| Crystal | Space group | System | Functional | Ionization energy [eV] |
|---|---|---|---|---|
| Cd5S3Se2 | Cm | (010) surface, 8.4 Å film | r2SCAN | 6.14 |
| Sr2Ru3O8 | C2/m | (110) surface, 5.4 Å film | HSE06 | 4.58 |
| tetragonal calcium wolframate | - | (101) face, d_slab = 4.7 Å | PBEsol | 7.37 |
| Be2Se3Zn | No. 9 | (010) face, d_slab = 16.9 Å | BEEF-vdW | 6.03 |